Calculated properties

Within rVV10, FeNi3 (P4/mmm) (remark: not the ground state) is found to have a density of states within about 0.4 eV of the Fermi level of 1.362 states/eV per atom, a spin polarisation near the Fermi level of -11.01 % and a largest spin moment on one atom of 2.912 μB. Measurements on FeNi3 (Cu3Au type, Pm-3m) find an ordered moment of 2.97 μB (for Fe, ordered, neutron diffraction).
Within PET-OMAD-S (machine-learned potential), Y3PdZn2 (P-3m1) is found to have a bulk modulus of 73 GPa.
Within DFT (r2SCAN), Pd3Pt5In4 (P-1) is found to have a formation energy of -0.53 eV/atom.
Within PBEsol+D3(BJ), Rb2AuCuSe2 (C2/m) is found to have a volume of 30.9 Å³/atom.